Computed values

tetragonal ordered Si0.125Ge0.875 (P-4m2, #115), under uniaxial strain of -2% in the [110] direction; LDA; lowest optical phonon at the zone centre (negative if imaginary) 67.23 cm⁻¹
monoclinic ZnCu2GeSe3Te (Cm, #8); GGA-PBEsol; volume 22.6 Å³ per atom
tetragonal PtNiCoSc3 (I4/mmm, #139); r²SCAN; magnetic moment 0.15 μB per atom
HfNb2Mo (P4/mmm), +3% shear strain between [001] and [100]; optB88-vdW; density of states within about 0.2 eV of the Fermi level 1.219 states/eV per atom; mean Fermi velocity 4.251 10⁵ m/s; energy relative to the unstrained cell 2.175 meV/atom; shear stress 1.185 GPa
orthorhombic AgPdSrBa (Amm2, #38), (001) biaxial strain, ε = -1%; MS1; volume 31.5 Å³ per atom
ZrTiW2Si2 (P4mm); HSE; lowest optical phonon at the zone centre (negative if imaginary) 121.1 cm⁻¹
SrPt3Al2 (P6/mmm); GGA-PBEsol; resistivity from phonons at 300 K (in the basal plane) 27.25 μΩ cm; resistivity from phonons at 300 K (along c) 4.598 μΩ cm; electron-phonon coupling constant λ 0.268; electrons' mean free path at 300 K 15.36 nm
NiAs-type BaO (P63/mmc), started as P63/mmc; BLYP; volume 22.2 Å³ per atom
rhombohedral Te2Se (R3m, #160), (0001) biaxial strain, ε = -1%; r²SCAN+D3(BJ); energy relative to the unstrained cell 1.606 meV/atom; mean in-plane stress, positive in tension -0.822 GPa
trigonal Zn3Cd3S2Te4 (P3m1, #156), +1.12% shear deformation between [1-100] and [0001]; HSE; lowest optical phonon at the zone centre (negative if imaginary) 21.88 cm⁻¹
tetragonal Cu2Ti3 (I4/mmm, #139), P = 4 GPa; HSE; density of states within about 0.2 eV of the Fermi level 0.726 states/eV per atom
LiYPdSi (F-43m); GGA-PBEsol (remark: without LO-TO splitting); highest zone-center phonon 360 cm⁻¹